{"formula": "orthorhombic GaSi3Sr4", "sg": "Pmm2", "case": "-0.5% uniaxial strain parallel to [001]", "xc": "DFT-PBEsol", "DOS within ~0.2 eV of EF [states/eV per atom]": 0.385, "energy difference ΔE with respect to the unstrained lattice [meV per atom]": 0.106, "uniaxial stress (tension positive) [GPa]": -0.287}
{"formula": "hexagonal AlHfTa", "sg": "P6_3/mmc", "case": "using the TiTaAl cell parameters", "xc": "DFT-r2SCAN", "DOS within ~0.2 eV of EF [states/eV per atom]": 0.331, "GH [GPa]": 106.5, "polycrystalline Young's modulus (Hill) [GPa]": 274.0, "C11 [GPa]": 376.9, "C12 [GPa]": 171.5, "C13 [GPa]": 98.03}
{"formula": "monoclinic Au3Cu7", "sg": "C2/m", "xc": "DFT-HSE06", "DOS within ~0.2 eV of EF [states/eV per atom]": 0.221}
{"formula": "tetragonal OPt2Zr2", "sg": "P4/mmm", "xc": "BEEF-vdW", "DOS within ~0.2 eV of EF [states/eV per atom]": 0.745, "GH [GPa]": 48.36, "polycrystalline Young's modulus (Hill) [GPa]": 132.3, "C11 [GPa]": 271.7, "C12 [GPa]": 133.6, "C13 [GPa]": 108.5}
{"formula": "tetragonal Al4Ba2Ga3Ge", "sg": "P-4m2", "xc": "vdW-DF-cx", "DOS within ~0.2 eV of EF [states/eV per atom]": 0.228}
{"formula": "tetragonal Ga3SnSr2Zn4", "sg": "P-4m2", "case": "2 GPa", "xc": "MN15-L", "DOS within ~0.2 eV of EF [states/eV per atom]": 0.339}
{"formula": "rhombohedral C2MoN3Ti4", "sg": "R3m", "xc": "r2SCAN-L", "DOS within ~0.2 eV of EF [states/eV per atom]": 0.407}
{"formula": "ZrRhAl5", "sg": "P4/mmm", "case": "-0.8% biaxial strain in the (100) plane", "xc": "DFT-HSE06", "DOS within ~0.2 eV of EF [states/eV per atom]": 0.232}
{"formula": "Sc4AgNi2Mg", "sg": "R-3m", "xc": "DFT-r2SCAN", "DOS within ~0.2 eV of EF [states/eV per atom]": 0.764, "GH [GPa]": 25.67, "polycrystalline Young's modulus (Hill) [GPa]": 70.13, "C11 [GPa]": 125.5, "C12 [GPa]": 69.94, "C13 [GPa]": 69.06}
{"formula": "tetragonal Ge3Pt4V", "sg": "I4/mmm", "xc": "SCAN", "DOS within ~0.2 eV of EF [states/eV per atom]": 0.480, "spin polarisation of the electronic states near the Fermi level [%]": 13.46, "largest local spin magnetic moment μ_spin [Bohr magnetons]": 1.785}
{"formula": "hexagonal CuPbSc", "sg": "P-62m", "case": "+1.6% equibiaxial strain in (10-10)", "xc": "r2SCAN+rVV10", "DOS within ~0.2 eV of EF [states/eV per atom]": 0.191}
{"formula": "Mo3Sb", "sg": "Pm-3n", "case": "+3% biaxial strain in the (001) plane", "xc": "SCAN", "DOS within ~0.2 eV of EF [states/eV per atom]": 0.683}
{"formula": "cubic Sc3Sn", "sg": "Pm-3m", "case": "using the Ti3Sn cell parameters", "xc": "SCAN", "DOS within ~0.2 eV of EF [states/eV per atom]": 1.473, "avg. Fermi velocity vF [10⁵ m/s]": 2.255}
{"formula": "RhPtAgAl", "sg": "F-43m", "xc": "DFT-HSE06", "DOS within ~0.2 eV of EF [states/eV per atom]": 0.392, "avg. Fermi velocity vF [10⁵ m/s]": 6.532}
{"formula": "Sn2InTe4", "sg": "P2/m", "xc": "optB88-vdW", "DOS within ~0.2 eV of EF [states/eV per atom]": 0.395}
{"formula": "hexagonal Hg3Ni2Zr", "sg": "P6/mmm", "xc": "DFT-r2SCAN", "DOS within ~0.2 eV of EF [states/eV per atom]": 0.714}